At the r2SCAN level, yttrium platinum boride (Y2Pt6B) [P-3m1, No. 164] shows a Vzz(Pt) of -16.7 ×10²¹ V/m² and an EFG asymmetry parameter η at the Pt site of 0.98.
According to r2SCAN, intermetallic Fe3Ni3Pt2 [Pmmm, No. 47] has a Vzz(Pt) of -0.97 ×10²¹ V/m² and an EFG asymmetry parameter η at the Pt site of 0.37.
At the r2SCAN level, intermetallic Ca3Au [Cmcm, No. 63] shows a Vzz(Au) of 10.8 ×10²¹ V/m², an EFG asymmetry parameter η at the Au site of 0.27, a magnitude of CQ(Au) of 142 MHz and a highest Au NQR frequency of 72.1 MHz.
According to r2SCAN, intermetallic BaSrCa2Pd [P4/mmm, No. 123] has a Vzz(Ba) of -1.16 ×10²¹ V/m², a magnitude of CQ(Ba) of 6.62 MHz, a highest Ba NQR frequency of 3.31 MHz and a Vzz(Sr) of -8.86 ×10²¹ V/m².
At the r2SCAN level, LiAg3Ir2O6 [C2/m] shows a Vzz(Li) of 0.01 ×10²¹ V/m², a Vzz(Ir) of -4.27 ×10²¹ V/m², an EFG asymmetry parameter η at the Ir site of 0.74, a magnitude of CQ(Ir) of 84.3 MHz and a highest Ir NQR frequency of 45.9 MHz.
According to r2SCAN, intermetallic Nb5Rh4Pt [P4/mmm, No. 123] has a Vzz(Pt) of -8.78 ×10²¹ V/m² and an EFG asymmetry parameter η at the Pt site of 0.00.
At the r2SCAN+rVV10 level, KHgIBr2 [P21/m, No. 11] shows a Vzz(Hg) of -26.3 ×10²¹ V/m² and an EFG asymmetry parameter η at the Hg site of 0.88.
At the r2SCAN level, UAu2 [P6/mmm] shows a Vzz(Au) of 35.0 ×10²¹ V/m², an EFG asymmetry parameter η at the Au site of 0.06, a magnitude of CQ(Au) of 463 MHz and a highest Au NQR frequency of 232 MHz.
According to r2SCAN, RhAuZn2 [P4/mmm] has a Vzz(Au) of -19.3 ×10²¹ V/m², an EFG asymmetry parameter η at the Au site of 0.00, a magnitude of CQ(Au) of 256 MHz and a highest Au NQR frequency of 128 MHz.
According to r2SCAN, BaSr2RhIn [P4/mmm] has a Vzz(Ba) of 1.79 ×10²¹ V/m², an EFG asymmetry parameter η at the Ba site of 0.00, a magnitude of CQ(Ba) of 10.2 MHz and a highest Ba NQR frequency of 5.10 MHz.
According to r2SCAN, intermetallic Ca4Ag2Au [R-3m, No. 166] has a Vzz(Au) of -0.52 ×10²¹ V/m², an EFG asymmetry parameter η at the Au site of 0.00, a magnitude of CQ(Au) of 6.83 MHz and a highest Au NQR frequency of 3.41 MHz.
According to r2SCAN, intermetallic LaMg2AuGa [I4mm, No. 107] has a Vzz(Au) of -10.1 ×10²¹ V/m², an EFG asymmetry parameter η at the Au site of 0.00, a magnitude of CQ(Au) of 134 MHz and a highest Au NQR frequency of 67.1 MHz.
According to r2SCAN, titanium gold boride (Ti2AuB2) [Cmmm, No. 65] has a Vzz(Au) of 13.2 ×10²¹ V/m² and an EFG asymmetry parameter η at the Au site of 0.55.
According to r2SCAN, CaAu2ZnAl2 [P-3m1] has a Vzz(Au) of 11.9 ×10²¹ V/m² and an EFG asymmetry parameter η at the Au site of 0.00.
At the r2SCAN level, titanium platinum telluride (Ti6PtTe2) [P-62m, No. 189] shows a Vzz(Pt) of 21.1 ×10²¹ V/m², an EFG asymmetry parameter η at the Pt site of 0.00 and a Vzz(Te) of -2.05 ×10²¹ V/m².
According to r2SCAN, intermetallic Sc4Ru2PtIn [R-3m, No. 166] has a Vzz(Pt) of 3.18 ×10²¹ V/m² and an EFG asymmetry parameter η at the Pt site of 0.00.